crystal & functional & remark & result & expt. \\
\hline
ZnSnAs$_2$(100)/GaSb(100) heterointerface, lattice match 2 & HSE06 hybrid DFT & not checked against measurements & valence offset (film less substrate) -0.37 eV; conduction offset (film less substrate) -0.36 eV & - \\
GaP(100)/AlP(100) heterointerface, lattice match 2 & HSE06 hybrid DFT & - & valence offset (film less substrate) 0.60 eV & the interface of AlP with GaP (zincblende): valence band offset 0.55 eV (GaP's edge is the higher) \\
FeNi$_3$(100)/LiCl(100) junction & r²SCAN+rVV10 & this method failed a lab check: work of separation & work of separation 0.72 J/m² & - \\
ferroelectric orthorhombic ZrO$_2$(110)/BaZnF$_4$(010) junction & r²SCAN+rVV10 & - & work of separation 1.07 J/m²; shortest distance across 2.16 Å; interface dipole 0.35 eV & - \\
Nb$_5$N$_6$(0001)/GeF$_2$(101) contact & r²SCAN+rVV10 with HSE06 band edges & this method failed a lab check: a barrier's change between two metals on one substrate & electron barrier 1.82 eV; hole barrier 3.32 eV & - \\
GaAsSb (93.75% Sb)/InAsSb (6.25% Sb) heterostructure, (001) orientation, at the in-plane lattice constant of InAs & HSE06 with spin–orbit coupling & - & electron barrier from the first layer into the second -0.801 eV; hole barrier from the first layer into the second 0.465 eV; calculated first layer's gap 0.548 eV; calculated second layer's gap 0.212 eV & - \\
CoSi$_2$(111)/cubic GeTe(111) junction & r²SCAN+rVV10 & this method failed a lab check: work of separation & work of separation 0.86 J/m² & - \\
CuAlSe$_2$(110)/cubic ZnS(110) heterointerface & r²SCAN+rVV10 & - & valence offset (film less substrate) 1.32 eV & - \\
crystalline Zr on amorphous Al$_2$O$_3$, with 7 O/nm² at the interface & r2SCAN meta-GGA & a learned potential made the glass & work function of the parted electrode 3.639 eV; unrelaxed work of separation 2.498 J/m² & - \\
Mg(0001) on Sb2O3(100) (valentinite structure) & r²SCAN+rVV10 & this method failed its lab check & work of separation 0.31 J/m²; work of adhesion (at most twice the metal's surface energy) 0.31 J/m²; contact angle 123 degrees & - \\
Ge(110) covered by GdB$_2$ & r²SCAN with HSE06 band edges & this method failed its lab check; 4f levels left out & electron barrier 0.54 eV; hole barrier 0.11 eV & - \\
SrBi$_2$O$_4$(100)/Cu$_2$GeS$_3$(010) heterointerface & r²SCAN+rVV10 with HSE06 band edges & - & valence offset (film less substrate) -1.35 eV; conduction offset (film less substrate) 0.96 eV & - \\
Sb$_2$Te$_3$ monolayer in contact with Mg(0001) & r²SCAN+rVV10 & - & unrelaxed work of separation 0.767 J/m²; spacing 2.526 Å; work function of the contact 3.832 eV; change of vacuum level on adding the sheet 0.359 eV & - \\
InP(001) covered by TaS$_2$ & r2SCAN meta-GGA & - & interface energy 0.22 J/m² & - \\
PtF$_4$(010)/hexagonal MoTe$_2$(0001) heterointerface & r²SCAN+rVV10 with HSE06 band edges & - & valence offset (film less substrate) -1.98 eV; conduction offset (film less substrate) 0.12 eV & - \\
KTa$_{0.5}$Nb$_{0.5}$O$_3$/LaScO$_3$ heterostructure, (001) orientation, at the in-plane lattice constant of KNb$_{0.75}$Sb$_{0.25}$O$_3$ & a dielectric-dependent hybrid with spin–orbit coupling & - & hole barrier from the first layer into the second -0.036 eV; calculated first layer's gap 3.301 eV; calculated second layer's gap 6.201 eV & - \\